Computed values

DFT (r2SCAN) run on Ta5Ga2C3(01-15) surface (space group No. 166) finished: γ_surf = 2.3 J/m^2
r2SCAN+rVV10 run on AgHg2GaTe4(101) surface (space group No. 121) (remark: perhaps lowered by a distortion) finished: γ_surf = 0.3 J/m^2
DFT (r2SCAN) run on Nb4FeP (space group No. 124) finished: net spin moment = 0.2 μB per atom
r2SCAN+rVV10 run on ZnAl2Te4 (space group No. 82) finished: G = 23 GPa, E = 56 GPa
DFT (r2SCAN) run on Mn6C (space group No. 63) finished: density = 6.61 g/cc, E_compound − E_competing phases = 78 meV per atom, E_coh per atom = 3.83 eV atom⁻¹, density of states at the Fermi energy = 0.48 per eV per atom
r2SCAN+rVV10 run on Ga2GeTe (space group I-42d) finished: volume per atom = 26 Å3/atom
DFT-PBEsol run on MgTi4Co5(0001) surface (space group No. 166) finished: work function = 3.8 eV
DFT (r2SCAN) run on MgSiF6 (space group No. 148) finished: formation energy from the elements = -3.6 eV atom⁻¹
G0W0 with spin-orbit coupling run on LiGaAs2O7 (space group No. 5) finished: calculated band-gap energy = 6.2 eV
DFT (r2SCAN) run on Li2MgZrO4 (space group No. 119) finished: formation energy from the elements = -2.9 eV atom⁻¹
DFT (r2SCAN) run on YCoIn5 (space group No. 123) finished: density = 7.78 g/cc, E_compound − E_competing phases = 1 meV per atom, E_coh per atom = 3.28 eV atom⁻¹, density of states at the Fermi energy = 0.32 per eV per atom
DFT (r2SCAN) run on Hf6Zn7 (space group R-3m), (20-25) surface finished: work function = 3.9 eV